1. LaCo₃Ni₂ [Cmmm, orthorhombic]: GGA-PBEsol (remark: doubtful: the cell and its end members may not have kept one structure) energy relative to the composition-weighted average of LaNi₅ and LaCo₅ in their P6/mmm forms 22.28 meV/atom